Crystal	Space group	Functional	Result
BiIn$_{2}$Sb	I$\bar{4}$2d	DFT (PBEsol)	Hill shear modulus 17.34 GPa; Hill Young's modulus E$_{H}$ 45.29 GPa; elastic modulus C$_{11}$ 54.31 GPa; elastic modulus C$_{12}$ 31.18 GPa; elastic modulus C$_{13}$ 31.29 GPa; elastic modulus C$_{33}$ 53.83 GPa
AgSn$_{2}$	C2/m	DFT (PBEsol)	volume 23.0 Å3/atom